Simulation summary

When P42/mnm SnO2(101) on Cm ScAl3N4(010) [wurtzite (11-20)] is calculated with r2SCAN+rVV10 with HSE06 band edges, the valence-band offset (SnO2 minus ScAl3N4) is -0.77 eV and the conduction-band offset (SnO2 minus ScAl3N4) is -2.96 eV.

When the ZnSe(110)/CuAlSe2(110) heterojunction is calculated with HSE06, the valence-band offset (ZnSe minus CuAlSe2) is -0.57 eV.